First-principles data

r²SCAN molecular dynamics predicts that the recoil ejection of Cu from the surface of initially bare Cu(110), then modified (added Cl: 11.2 per nm²) (kick along the outward normal to the Cu atom, which has 3 Cu-Cu and 3 Cu-Cl bonds to the surface and lies 0.84 Å below the highest atom, 0.72 nm² cell at 0 K, one trajectory after a recoil of 4.862 eV, the departing fragment being the kicked atoms with any ligands that hung on them, less any that have broken away) has a surface-ward force on the departing fragment at 14.69 fs of 1.13 eV/Å, a surface-ward force on the departing fragment at 27.08 fs of 1.24 eV/Å, a surface-ward force on the departing fragment at 43.12 fs of 1.77 eV/Å, a surface-ward force on the departing fragment at 61.64 fs of 2.04 eV/Å, a surface-ward force on the departing fragment at 80.74 fs of 2.06 eV/Å and a surface-ward force on the departing fragment at 116.18 fs of 1.13 eV/Å.
r2SCAN gives the recoil ejection of W from the surface of bare WC(0001), ending in W (topmost W, bonded to 3 C atoms of the slab, initial velocity along the outward normal, 0.88 nm² supercell, T = 0 K) (remark: not checked against measurements; the free atom's calculated spin isn't the real one's) an energy to remove a neutral W atom to infinity without relaxation of 12.35 eV.
rev-vdW-DF2 gives the reaction Rh(cod)(Cp)* → Rh(cod)* + (Cp)* on Rh(211) precovered with 11.2 H per nm² (1.78 nm² cell, cod: 1,5-cyclooctadiene) (remark: the barrier may be too high, as the path starts above the reactants' lowest state) a dTS(Rh-C), breaking bond of 2.54 Å, an abs(ν_imag) at the TS, rigid slab of 124 1/cm, a Bader charge on the adsorbate in the transition state (net) of -0.02 e and a zero-point energy correction to the forward activation energy of -0.09 eV.
transition-state theory on r²SCAN+rVV10 with RPBE's prefactor gives an adsorbed Ni monomer on Co(0001) stretched biaxially by 3% (remark: not checked against measurements; only a scale, as the barrier is under 3 kT) a hopping rate per path in the easiest direction at 25 °C of 3.1e+11 s⁻¹, a hopping rate per path in the easiest direction at 100 °C of 4.8e+11 s⁻¹, a hopping rate per path in the easiest direction at 250 °C of 7.8e+11 s⁻¹ and a hopping rate per path in the easiest direction at 400 °C of 1e+12 s⁻¹.
B3LYP-D4/C-PCM predicts that the second transition state for H2O cleaving the Si-Si bond of the Si model cluster SiF₃-SiH₂F in water (3 further explicit waters, in pure water, associative path; at this point: Si-Si breaks and 3 H transfers) has a Si–Si(leaving group) distance of 3.269 Å and a magnitude of the imaginary wavenumber of 181 1/cm.
r²SCAN-D4/SMD//B3LYP-D4 predicts that HF₂⁻-induced Ge–Ge cleavage of Ge(GeH₃)(OH)F-GeH₃ in water (cluster model for Ge) (extra explicit waters: 3, etchant: 1 M, mechanism: associative) (remark: this method missed its lab check; ωB97M-V's barriers for Ge and SiGe are far above those from measured etch rates) has a free energy of activation ΔG_act (25 °C, max. rise from reactants or any prior minimum) of 116.3 kJ mol⁻¹ and a log10(k_Eyring/s⁻¹) per bond at 25 °C with 1 mol/L etchant of -7.6.
optB86b-vdW on r²SCAN geometries predicts that the point defect Rh_Ta in hexagonal tantalum nitride (P6̄2m) (lowest-energy inequivalent site, rich limits bounded by the elemental phases or spontaneous vacancy formation, competing compounds not considered) (remark: not checked against measurements; may not be converged with the cell's size) has a Rh impurity formation energy in the Ta-rich limit, referenced to bulk Rh of 3.30 eV and a Rh impurity formation energy in the N-rich limit, referenced to bulk Rh of 0.62 eV.
r2SCAN predicts that an O atom (bonded to 3 In and 1 Zn; 3.51 Å from the defect) at interstitial H (charge +1; as a hydroxyl; nearest metals Zn at 2.4 Å, In at 2.5 Å, Zn at 2.5 Å, In at 2.9 Å and Zn at 3.1 Å) in amorphous In-Zn-O with In:Zn = 2:1 (remark: not checked against measurements; a learned potential made the glass; without the cell's charged background, about 0.2 eV higher per unit of positive charge; with the core hole its sign may differ) has an initial-state O 1s binding energy relative to the average for oxygen in the defect-free film of -0.07 eV and an initial-state contribution to the O 1s binding energy shift, referenced to the same atom with no defect present of 0.32 eV.
r2SCAN gives F interstitial in an amorphous In-Zn mixed oxide (In:Zn = 1:3 by moles of metal) (electron chemical potential at the CBM, ½F₂ as the reservoir) (remark: a learned potential made the glass; not checked against measurements) a formation energy standard deviation among defect sites, charge -1 of 0.17 eV.
r2SCAN gives a Ga atom (bonded to 4 O; 3.38 Å from the defect) at an O vacancy holding two H (charge +2; as one H on metal and a hydroxyl; the missing O was bonded to 2 In and 2 Ga; nearest metals Ga at 1.9 Å, Ga at 2.4 Å, In at 2.5 Å, In at 3.0 Å and In at 3.4 Å) in amorphous In-Ga-Zn oxide (In:Ga:Zn = 2:3:1) (remark: such values missed their lab check; a learned potential made the glass; the sign means little, as η is near 1) a C_Q(⁷¹Ga) of -19.6 MHz and a quadrupolar asymmetry of 0.94.
rev-vdW-DF2 gives the reaction TiBr4* → TiBr3* + Br* on Al-terminated Al3Ti(110) precovered with 5.7 C2H5 per nm² (1.4 nm² cell) (remark: this method missed its lab check on clean surfaces' barriers; the barrier may be too high, as the path starts above the reactants' lowest state; the program warned about an electronic state; the layer rearranges into a higher form than its reference, and a lower one may exist; only an estimate, as no saddle converged) an activation barrier relative to the adsorbed reactant of 1.21 eV and an ETS relative to the gas-phase reactant of 0.82 eV.
r2SCAN predicts that the (Ta_Mo–Cl_S) defect complex in 2H-molybdenum disulphide (P6₃/mmc) (2H polytype, at the measured lattice, charge 0, atom: Ta with 5 S at 2.42 to 2.43 Å and 1 Cl at 2.50 Å, part of the defect) has a ground-state partial charge on tantalum from Bader analysis of 1.74 e.
PBEsol on HSE06 geometries predicts that the (V_N–B_Al) defect complex in aluminum nitride (charge 0, spin 1/2, about Cs symmetry, nucleus: Al with 3 N at 1.90 to 1.92 Å, 3.34 Å from the atom with the most spin, mean of 2 alike) has a ²⁷Al CQ of 5.94 MHz and a net unpaired spin inside the atomic Voronoi polyhedron of 0.053 electrons.
r²SCAN with HSE06 band edges predicts that the point defect Gd_Si in alpha-silicon nitride (P31c) (substituting at Wyckoff site 6c with 4 N around it at a mean 1.74 Å, best-case growth environment for doping, Gd at -3.14 eV and Si at -1.6 eV versus their elemental reservoirs) (remark: not converged with the cell's size; the guest's 4f shell is frozen; not checked against measurements) has a formation energy (charge -2, Fermi level at VBM) of 13.16 eV.
LAK on r²SCAN geometries predicts that a Ga atom (bonded to 4 O; to 5 O without the defect; 3.09 Å from the defect) at interstitial H (charge -1; as a hydroxyl; nearest metals In at 2.5 Å, In at 2.6 Å, In at 2.7 Å, In at 2.7 Å and In at 3.0 Å) in amorphous In-Ga-Zn oxide (In:Ga:Zn = 10:1:1) (remark: such values missed their lab check; a learned potential made the glass; it may ionize in a larger cell; metals trap two of the electrons, and in HSE06 such forms are almost never as stable as charge +1; includes a lasting rearrangement of the glass) has a C_Q(⁷¹Ga) of 13.6 MHz.
optB88-vdW//rev-vdW-DF2 gives the reaction Sc(acac)3* → Sc(CH3C(O)CHC(CH2)O)(acac)2* + H* on Al/Sc-terminated Al3Sc(111) precovered with 15.3 Al per nm² (2.03 nm² cell, acac: acetylacetonate) (remark: the same calculation in rev-vdW-DF2 missed its lab check on clean surfaces' barriers; the surface itself rearranges; the layer rearranges into a higher form than its reference, and a lower one may exist; it binds differently on the clean surface) a transition-state energy relative to that on the clean surface, both referenced to the gas phase of 1.01 eV.
ωB97M-V//ωB97X-D3(BJ) predicts that the protonolysis reaction Hf(CH₃O)₂(OH)₂(g) + H₂O(g) → Hf(CH₃O)(OH)₃(g) + CH₃OH(g) (remark: this method missed its lab check on transition metals' reaction enthalpies) has a ΔH of reaction at 298 K of 7.3 kJ mol⁻¹, a free enthalpy of reaction ΔrG at 100 °C and 1 bar of 0.4 kJ mol⁻¹, a free enthalpy of reaction ΔrG at 200 °C and 1 bar of -2.3 kJ mol⁻¹, a free enthalpy of reaction ΔrG at 300 °C and 1 bar of -5.1 kJ mol⁻¹ and a free enthalpy of reaction ΔrG at 400 °C and 1 bar of -8.1 kJ mol⁻¹.
RPBE predicts that Al diffusion along the coincidence interface of Rh(111) with Al-terminated α-Al2O3(0001) (matched at 3:1 surface cells, rotated by 30°, Al2O3 strained by -2.2% and -2.2%) (remark: the same calculation in r2SCAN missed its lab check; an idealized interface; the cell's two interfaces act on each other across the thin layer) has an Ea along [1̄01], with any defect formation energy included of 1.66 eV, an Ea along [12̄1], with any defect formation energy included of 1.66 eV, an activation energy in the easiest direction minus the bulk value of -1.55 eV and a ΔQ + E_seg for the direction of lowest activation energy, with ΔQ = Qgb − Q_bulk of -1.90 eV.
PBE0-D3(BJ)/SMD//B3LYP-D4 gives solution-phase oxidation of the Si-Si linkage of Si(OH)₃-Si(GeH₃)₃ (a molecular cluster representing SiGe) by HO₂⁻ in water (reactants plus 3 explicit H2O, etchant conc. 1 M, multistep oxidative route) (remark: this method missed its lab check) a free energy of activation ΔG_act (25 °C, max. rise from reactants or any prior minimum) of 47.8 kJ mol⁻¹ and a log10(k_Eyring/s⁻¹) per bond at 25 °C with 1 mol/L etchant of 4.4.
LAK on r²SCAN geometries gives an In atom (bonded to 6 O; to 5 O without the defect; 2.70 Å from the defect) at interstitial H (charge -1; as a hydroxyl; nearest metals In at 2.5 Å, Zn at 2.6 Å, In at 2.7 Å, In at 2.7 Å and Zn at 2.8 Å) in amorphous In-Ga-Zn oxide (In:Ga:Zn = 1:2:1) (remark: such values missed their lab check, which had only other elements; a learned potential made the glass; it may ionize in a larger cell; metals trap two of the electrons, and in HSE06 such forms are almost never as stable as charge +1; includes a lasting rearrangement of the glass) an indium-115 quadrupolar coupling C_Q of 238 MHz.
PBEsol ΔSCF on r²SCAN geometries predicts that the (V_As–C_As) defect complex in aluminum arsenide (charge +2, atom: C with 4 Al at 1.95 to 2.05 Å, part of the defect) (remark: such values missed their lab check; one k-point can split like atoms by about 0.3 eV) has a C 1s binding energy minus that of carbon substituting for arsenic in charge state -1 of 0.93 eV.
PBE0-D3(BJ) on r²SCAN+rVV10 geometries gives the reaction Ti-O + HCl → Ti-Cl + H-O of one molecule with one Ti-O bond in SrTiO₃ in non-crystalline form (single site picked for low TS energy, d(Ti–O) = 1.79 Å, attacked Ti coordination 5 O, leaving O coordination 2 Ti + 1 Sr, angles to the bond at that O = 106°, 157°) (remark: the same calculation in r2SCAN+rVV10 missed its lab check on reaction energies; a learned potential made the glass; other bonds change too; the search is unsure in glasses with a metal; the molecule falls apart with no barrier; the attacked bond doesn't fully break) an energy of the product minus that of the free molecule plus the empty glass of -1.00 eV.
rev-vdW-DF2 predicts that Mg substituting for one Al atom at a depth of 2.9 Å in Al-terminated NiAl(100) (remark: this method missed its lab check on pure metals) has a solute segregation energy (zero at the corresponding site 5.7 Å deep, negative where this site is more stable) of -0.19 eV.
RPBE//r²SCAN+rVV10 gives the reaction H* + H* → H2(g) (recombinative desorption) at neighbouring atoms of two dimers in one row (Ge-H and Si-H) on Ge(001)-(2×1)-H surface (2.56 nm² slab cell) (remark: r2SCAN+rVV10 missed its lab check on barriers) an activation energy of 1.70 eV, an Ea,rev (from adsorbed products) of 0.01 eV and an overall energy barrier including desorption (largest rise from any state to a later one) of 1.70 eV.
HISS predicts that a silicon vacancy with 3 added hydrogen atoms near the interface of Si₂N₂O on silicon(001) (3.5 Å on the silicon side of interface no. 1) (remark: one site in one model; shallow levels aren't counted; includes a wider rearrangement of the stack; a broken-symmetry spin state) has a preferred charge state for a Fermi level at the Si valence-band edge of 2 e and a stable charge state at the Si CBM of 0.00 e.
r²SCAN ΔSCF gives the (V_P–V_Ga) defect complex in gallium phosphide (charge -2, atom: P with 3 Ga at 2.31 to 2.32 Å, 2.1 Å from the defect) (remark: such values missed their lab check, which had only other elements; one k-point can split like atoms by about 0.3 eV) a P 2p binding energy shift with respect to the pristine bulk of -1.45 eV, an initial-state contribution to the P 2p core-level shift relative to the perfect crystal of -1.45 eV and a screening contribution to the P 2p binding-energy shift with respect to the pristine crystal of 0.00 eV.
r²SCAN+rVV10 predicts that initially bare rutile TiO2(110), after replacing 5.2 O per nm² by S (1.15 nm² cell) (remark: sensitive to the slab's thickness) has a mean Bader charge per added sulfur atom bonded to 3 Ti of -0.94 e and a mean S-Ti bond length for added S bonded to 3 Ti of 2.438 Å.
r²SCAN-D4/SMD//B3LYP-D4 gives the aqueous Zr(OH)₃-OZr(OH)₃ + HF reaction (Zr–O cleavage, ZrO₂ cluster model) (1 further explicit water, 1 mol/L etchant, metal-first pathway (the new group binds the metal first)) (remark: this method missed its lab check; includes the metal's uptake of water; the metal may hold too few waters; forms with a further bridge, which can be much lower, were left out) a free energy of the pre-reaction complex with respect to the isolated reactants at 25 °C of -22.9 kJ mol⁻¹, a G(TS1) − G(separated reactants) for Zr–F bond formation with H transfer at 25 °C of -16.1 kJ mol⁻¹, a relative Gibbs energy of intermediate 1 (bond intact, new group other than H2O on the metal center, 25 °C, separated reactants = 0) of -77.5 kJ mol⁻¹, a TS2 free energy referenced to the free reactants (H-transfer step, T = 25 °C) of -31.7 kJ mol⁻¹, a Gibbs free energy of the second intermediate (bond intact, new non-water ligand on the metal) relative to the separated reactants at 25 °C of -69.8 kJ mol⁻¹ and a relative free energy of the product complex (PC) at 25 °C, with the sum of the isolated reactants set to zero of -33.9 kJ mol⁻¹.
rev-vdW-DF2 gives O adsorbed on Si-terminated PtSi(011) (axes b < a < c, the most weakly bound atom of an adsorbed layer of 5.1 O atoms/nm² (4 per cell), with the others left on the surface, most stable site) (remark: the layer reconstructs the surface, and other reconstructions may be lower) a largest O-induced displacement of a host atom (all O atoms in the cell combined) of 1.69 Å and an elastic energy stored in the cell's host lattice by all its oxygen atoms of 3.21 eV.
ωB97M-V/SMD//B3LYP-D4 gives the aqueous cleavage of the Si-C bond of SiF₃-CH₂NH₂ (a cluster model of a low-k film, as made or after a plasma) by HF (extra explicit waters: 3, etchant: 1 M, mechanism: associative) (remark: this method missed its lab check; the change with temperature is unreliable) an overall free-energy barrier ΔG‡ (80 °C, largest climb from the reactants or any earlier minimum, even an off-pathway one) of 119.0 kJ mol⁻¹ and a log10(k_Eyring/s⁻¹) per bond at 80 °C with 1 mol/L etchant of -4.7.
r2SCAN predicts that the (N_O–Ge_Ga) defect complex in beta-gallium(III) oxide (minimum-energy configuration at every charge state) (remark: not checked against measurements) has a lowest principal value of the force dipole tensor at defect charge q = 0 (positive when it dilates the crystal) of -0.1 eV, a P2 (q = 0), elastic dipole tensor eigenvalue with P1 ≤ P2 ≤ P3 (positive for expansion) of 0.3 eV and a maximum eigenvalue of the elastic dipole tensor Pij for q = 0 (positive = expansive) of 2.6 eV.
HSE06 gives an O vacancy with 2 N in place of 2 O beside it near the interface of amorphous Al2O3 on amorphous InGaZnO4 (5.1 Å into the amorphous Al2O3 from interface 1) (remark: one site in one model; includes a wider rearrangement of the stack; this method missed its lab check) a thermodynamic charge-state transition energy (+3/+2) measured from the valence band top of amorphous InGaZnO₄ of 1.88 eV.